Calculated properties

D03 Fe₃Ni
functional: GGA-PBEsol
remark: doubtful: the cell and its end members may not have kept one structure
energy of mixing from Fe and Ni in the Im-3m structure: 34.49 meV/atom